compound; case; functional; result
the second intermediate in the aqueous cleavage of the Si-N bond of Si(OSiH3)3-NHSiH3 (a cluster model of silicon oxynitride) by HO2⁻ (keeping its O-O bond); "3 further explicit waters, etchant at 1 mol/L, associative path; at this point: adduct"; B3LYP-D4/C-PCM; Si–N(leaving group) distance 1.969 angstrom
fourth transition state in the aqueous cleavage of the Si-N bond of SiCl(OH)2-NHSiH3 (a cluster model of nitride with leftover Cl) by HO2⁻ (keeping its O-O bond); "3 further explicit waters, etchant at 1 mol/L, associative path; at this point: Si-N breaks"; B3LYP-D4/C-PCM; "Si–N(leaving group) distance 2.416 angstrom; absolute value of the imaginary frequency 181 cm^-1"